At the DFT (r2SCAN) level, Ca2Te2O7 (Cm) (remark: elastically unstable) shows an elastic constant C46 of 29.1 GPa.